Simulation summary

At the r²SCAN level, σ-Nb2Al (001) shows a surface energy σ of 2.38 J/m^2. At the r²SCAN level, the (100) surface of Y6InSi2 in Immm shows a surface energy σ of 1.22 J/m^2. According to r²SCAN, α-Ta3Ge (100) has a surface energy σ of 2.64 J/m^2. At the r²SCAN level, PdAl3 (10-1) in P2_1/m shows a surface energy σ of 0.93 J/m^2. According to r2SCAN+rVV10, the (100) surface of Ce2CoCuGe4 in Amm2 has a surface energy σ of 1.29 J/m^2. According to r2SCAN+rVV10, Cs2SnTe4 (011) in Pnma (remark: perhaps lowered by a distortion) has a surface energy σ of 0.31 J/m^2. According to r2SCAN+rVV10, Y5Si3 (0001) in P6_3/mcm has a surface energy σ of 1.37 J/m^2. At the r²SCAN level, HgZn16Be15Te32 (211) in I-4m2 shows a surface energy σ of 0.52 J/m^2. At the r2SCAN+rVV10 level, Sc5S2 (510) in C2/c shows a surface energy σ of 1.27 J/m^2. According to r²SCAN, Cu2PtGa (212) in P4/mmm has a surface energy σ of 1.41 J/m^2. At the r2SCAN+rVV10 level, the (001) surface of Ca2PdZn2 in Immm shows a surface energy σ of 0.76 J/m^2. According to r2SCAN+rVV10, BiGeTe3 (0001) in R-3 has a surface energy σ of 0.14 J/m^2. At the r²SCAN level, the (111) surface of Dy2CdS4 in Fd-3m shows a surface energy σ of 0.77 J/m^2. At the r²SCAN level, NdBi2TiNbO9 (11-3) in P2_1 shows a surface energy σ of 0.99 J/m^2. At the r²SCAN level, Cu3NbSe2S2 (111) in Cmm2 shows a surface energy σ of 0.64 J/m^2. At the r²SCAN level, YCuSb2 (111) in P4/nmm shows a surface energy σ of 0.78 J/m^2.